First-principles data

| compound | space group | method | enthalpy of mixing ΔH_mix from the C2 end members InGa₃Al₄As₈ and InGa₃Al₄Sb₈ [meV/atom] |
|---|---|---|---|
| InGa₃Al₄Sb₄As₄ | P1 | HSE06 | 35.19 |